DFT-HSE06 predicts that Ta on Zn's site in ZnInGaO4 [R3m] (remark: this charge state isn't settled) has a minimum Ta–O interatomic distance in charge state +3 of 1.87 Å and a distance of the Ta atom from the lattice site, charge +3 of 0.04 Å.